As1 Bi2 P1 Sc4 (P2/m)
functional: r2SCAN
a-axis length: 6.883 Å
b-axis length: 3.978 Å
c: 7.127 Å

Al5 Ba5 Si1 (P6̄m2), La replacing Ba (La_Ba) (5-fold site), 1 of 15 replaced
functional: r2SCAN
a-axis length: 5.972 Å
c: 11.03 Å
⟨d_NN⟩ (dopant site, 5-fold coordination): 3.288 Å
relative change in volume per atom: -1.558 %

B2 Rb2 Se7 (P1̄), C replacing B (C_B), 1 of 8 replaced
functional: HSE06
a-axis length: 7.433 Å
b-axis length: 9.042 Å
c: 11.51 Å
⟨d_NN⟩ (dopant site, 4-fold coordination): 1.963 Å
relative change in volume per atom: 0.900 %

Ag2B2S3Se (C2), Te substituting for S (site 2 of 2), 1 in 12
functional: r2SCAN
a-axis length: 10.12 Å
b-axis length: 5.582 Å
c: 5.685 Å
⟨d_NN⟩ (dopant site, 2-fold coordination): 2.270 Å
relative change in volume per atom: 2.757 %

Mg2 S1 Te1 (I4̄2d)
functional: HSE06
a-axis length: 6.074 Å
c: 11.99 Å

Ba3AlO5 (I4/mcm), Pb substituting for Al, 1 in 8
functional: r2SCAN
a-axis length: 7.234 Å
c: 11.80 Å
⟨d_NN⟩ (dopant site, 4-fold coordination): 2.034 Å
relative change in volume per atom: 1.411 %

O4 P1 Tl1 (Cmcm), In replacing Tl (In_Tl), 1 of 6 replaced
functional: r2SCAN
a-axis length: 5.424 Å
b-axis length: 8.093 Å
c: 7.092 Å
⟨d_NN⟩ (dopant site, 6-fold coordination): 2.169 Å
relative change in volume per atom: -1.162 %

Ca1 O4 Y2 (Cmcm), Bi replacing Y (Bi_Y), 1 of 8 replaced
functional: HSE06
a-axis length: 3.311 Å
b-axis length: 11.02 Å
c: 10.94 Å
⟨d_NN⟩ (dopant site, 6-fold coordination): 2.382 Å
relative change in volume per atom: 1.403 %

Ir27AuRh4 (Cmmm)
functional: r2SCAN
a-axis length: 10.87 Å
b-axis length: 10.88 Å
c: 7.696 Å

In2 Ti3 (R3̄m)
functional: PBEsol
a-axis length: 4.651 Å
c: 14.64 Å
ρ_calc: 6.782 g/cm^3
mean nearest-neighbour distance: 2.843 Å
minimum interatomic distance: 2.827 Å

PbCdSeTe (P1), Sn substituting for Pb (next to 3 Se), 1 in 9
functional: rVV10
a-axis length: 4.476 Å
b-axis length: 9.915 Å
c: 10.16 Å
⟨d_NN⟩ (dopant site, 3-fold coordination): 2.806 Å
relative change in volume per atom: -0.379 %

Al4 As1 N2 P1 (P3m1)
functional: r2SCAN
a-axis length: 3.525 Å
c: 11.52 Å
ρ_calc: 3.241 g/cm^3
mean nearest-neighbour distance: 2.050 Å
minimum interatomic distance: 1.859 Å